| Crystal | Space group | System | Theory | Remark | Static relative permittivity | experimental value |
|---|---|---|---|---|---|---|
| LiZnP | F-43m, cubic | +0.5% uniaxial strain along [001] | DFT-PBEsol | - | 15.1 | unstrained LiZnP (zincblende, F-43m): static permittivity 9.6 |
| YScInN3 | P3m1, trigonal | +1.6% biaxial strain in the (10-10) plane | DFT-PBEsol | - | 53.0 | - |
| bütschliite K2CaC2O6 | - | -1% biaxial strain in the (0001) plane | DFT-PBE | - | 7.2 | - |
| Rb4HCl3 | P4/mmm, tetragonal | -1% biaxial strain in the (100) plane | DFT-PBEsol | - | 8.9 | - |
| ScBi2GaO6 | R-3 | - | DFT-PBEsol | - | 55.7 | - |
| monoclinic MgWO4 | - | +1.6% biaxial strain in the (100) plane | DFT-PBEsol | - | 14.5 | unstrained MgWO4 (P2/c): static permittivity 18 (298 K, eps11 component, 5-500 kHz) |
| MgCd2Se3 | Imm2, orthorhombic | - | DFT-PBEsol | doubtful | 9.5 | - |
| KLi2PS4 | I-42m, tetragonal | - | DFT-PBE | - | 7.5 | - |
| 1T-HfS2 | P-3m1, trigonal | -1% uniaxial strain along [1-100] | r2SCAN+D3(BJ)-ATM | - | 25.2 | unstrained HfS2 (CdI2 type, P-3m1): static permittivity 20.5 (in the basal plane, 298 K, infrared reflectance) |
| YSc2InN4 | I-4m2, tetragonal | -1% uniaxial strain along [001] | DFT-PBEsol | doubtful | 75.8 | - |
| MgZn5Te6 | Pmm2, orthorhombic | - | DFT-PBEsol | - | 11.0 | - |
| KNO2 | Cm, monoclinic | - | DFT-PBEsol | - | 4.4 | KNO2 (phase not stated): static permittivity 25 (305 K) |
| 2H-SiC | P63mc, hexagonal | at 15 GPa | DFT-PBE | - | 10.3 | SiC (α, P63mc) at ambient pressure: static permittivity 9.7 (298 K, DC) |
| WMoO6 | Amm2, orthorhombic | +3% uniaxial strain along [010], other dimensions held | DFT-PBE | - | 51.1 | - |
| KSbO3 | R-3, rhombohedral | - | DFT-PBEsol | - | 7.5 | - |
| Mg3Zn2CdS3Se3 | P31m, trigonal | +2.4% uniaxial strain along [0001] | r2SCAN+D4 | - | 7.9 | - |
| InAlO3 | P63/mmc, hexagonal | -0.5% biaxial strain in the (0001) plane | DFT-PBEsol | - | 10.2 | - |
| MgAs2O6 | P42/mnm, tetragonal | - | DFT-PBEsol | doubtful | 14.6 | - |
| Nb2O5 | Pbam, orthorhombic | +1% uniaxial strain along [010], other dimensions held | DFT (r2SCAN) | - | 19.6 | unstrained Nb2O5 (amorphous): static permittivity 40 |
| Ba2ZrSnO6 | P4/mmm, tetragonal | - | DFT-PBE | - | 33.9 | - |
| Ga6PN5 | P31m, trigonal | +0.5% biaxial strain in the (0001) plane | DFT-PBEsol | doubtful | 12.2 | - |
| Ga5Sc3N8 | P3m1, trigonal | on the lattice of Ga5Al3N8 | DFT-PBE | - | 10.8 | - |
| cinnabar-type HgO | - | - | r2SCAN+D3(BJ)-ATM | - | 10.2 | HgO (Pnma): static permittivity 9.4 (298 K, yellow form, at 100 kHz) |
| Ga2AlN3 | I-4m2 | - | DFT-PBEsol | - | 9.7 | - |